Simulation summary

Cu2Pt [#164], (11-20) facet, d_slab = 4.0 Å by DFT-PBEsol → density of states within about 0.2 eV of the Fermi energy 0.865 states/eV per atom
InCuAg3 [#62], (1 0 0) facet, d_slab = 10.5 Å by DFT-r2SCAN → surface energy γ 1.09 J/m^2
Fe2La3Sb3O14 [#166] by BEEF-vdW → calculated electronic band gap 0.00 eV
CaHgO2 [P63/mmc], In substituting for Ca, 1 in 8 by DFT-r2SCAN → a-axis lattice constant 3.549 Å, c lattice constant 12.51 Å, average bond length at the dopant site (6 nearest neighbors) 2.222 Å, relative change in mean atomic volume -1.122 %
cubic MnRbCl3 by DFT-r2SCAN → maximum spin magnetic moment on a single atom 4.434 Bohr magnetons [lab value: MnRbCl3 (phase not stated): ordered moment 4.2 μB (for Mn, 4.2 K, from (102) magnetic line, neutron diffraction)]
Mg2CdHgTeSe3 [P1] by DFT-r2SCAN → K0 47 GPa
VSe2H [R3m], sheet, 2 layers by r2SCAN+D3(BJ) → cleavage energy 0.49 J/m^2
Sn2In2AgAu7 [#12], Sn-site Sb, 1 out of 4 by DFT-r2SCAN (remark: doubtful) → density of states within about 0.4 eV of the Fermi energy 0.338 states/eV per atom
FeSc2C2 [#12] by DFT-HSE06 → density of states within about 0.2 eV of the Fermi energy 0.306 states/eV per atom, spin polarisation near the Fermi level -22.67 %, maximum spin magnetic moment on a single atom 2.299 Bohr magnetons
V3B2 [#127], vanadium-site Ag (6-fold site), 1 out of 18 by DFT-HSE06 → density of states within about 0.4 eV of the Fermi energy 0.285 states/eV per atom
Ga2Ca2Sr [#139] by PET-MAD-S 1.6 (machine-learned potential) (remark: without LO-TO splitting) → maximum zone-center phonon frequency (no LO-TO splitting) 232 1/cm
Mg3Y3AgZn2 [P-62m], (10-10) surface, 12.9 Å film by DFT-PBEsol → workfunction 3.15 eV
MoSTe [#59], isolated sheet, 1-layer-thick film by sX-LDA → ionisation energy 5.55 eV
CrTl2NaCl6 [#164], (10-10) facet, d_slab = 11.9 Å by HSE12s → calculated electronic band gap 4.18 eV
chalcopyrite MgSiP2, Si-site Ru, 1 out of 10 by DFT-PBEsol → substitutional energy 1.57 eV
CuAg5Mg2 [#55] by AM05 → density of states within about 0.4 eV of the Fermi energy 0.284 states/eV per atom
Hf2Co12P7 [P-6] by DFT (LDA) → density of states within about 0.4 eV of the Fermi energy 0.822 states/eV per atom, spin polarisation near the Fermi level -12.62 %, maximum spin magnetic moment on a single atom 0.573 Bohr magnetons
Cu4Ag8La [#12], Ag-site Pt (14-fold site), 1 out of 16 by DFT-r2SCAN → density of states within about 0.4 eV of the Fermi energy 0.329 states/eV per atom
Cu2Te [#12] by r2SCAN+SOC → density of states within about 0.4 eV of the Fermi energy 0.224 states/eV per atom
ZrS2 [#166], isolated sheet, thickness of 3 layers by HSE06+D3 → cleavage energy 0.23 J/m^2
orthorhombic perovskite YLaO3, (0 0 1) facet, d_slab = 8.8 Å by DFT-HSE06 → ionisation energy 6.02 eV
PdLaMg [#189] by HISS → density of states within about 0.2 eV of the Fermi energy 0.586 states/eV per atom
BiSnSc4N2 [#187], N-site C, 1 out of 8 by r2SCAN+D3(BJ) → density of states within about 0.4 eV of the Fermi energy 0.418 states/eV per atom
CuFeBr3I [P1], Se substituting for Br (site 2 of 3), 1 in 12 by r2SCANh → maximum spin magnetic moment on a single atom 3.887 Bohr magnetons
Li3AsSSe3 [#8] by DFT-HSE06 → calculated electronic band gap 2.61 eV
Hg3Zn2Se5 [Cm] by HSEsol → calculated maximum bandgap in the neighbourhood of the Fermi energy 0.256 eV, calculated E_LUMO − E_HOMO 0.256 eV
Zn2Ni6C [#123], neutral Ni-site vacancy (12-fold site), simulation box of 36 atoms by DFT-HSE06 (remark: doubtful: the average over energy may be far from the value at the Fermi level itself, and can even change the other way) → density of states within about 0.4 eV of the Fermi energy 0.283 states/eV per atom
SnMgAt4 [#12], isolated sheet, thickness of 2 layers by r2SCAN+rVV10 → electron affinity (EA) 3.41 eV
Mn2Cr3AlSe8 [R-3m], neutral Mn vacancy, 28-atom cell by mTASK → total spin moment ms of the cell 31 Bohr magnetons, maximum spin magnetic moment on a single atom 4.503 Bohr magnetons
AlBaSiF [#129], neutral F-site vacancy, 32-atom supercell, elemental reference states by DFT-r2SCAN → formation energy E_f 5.71 eV
LaIr3Pt2 [P6/mmm], neutral Ir-on-Pt antisite, 36-atom cell, from the pure elements by TM (remark: doubtful: it includes the strain energy of another functional's geometry) → formation energy E_f 0.73 eV
SrNiSi3 [I4mm] by DFT-HSE06 → density of states within about 0.4 eV of the Fermi energy 0.275 states/eV per atom